the gas-phase oxidative addition NbHCp2 + SiH2Cl2 → NbH(SiH2Cl)Cp2Cl
functional: ωB97X-D3(BJ)
remark: an atom bridges the metal and another atom in the product
Hirshfeld charge on the Nb in the product: 0.45 e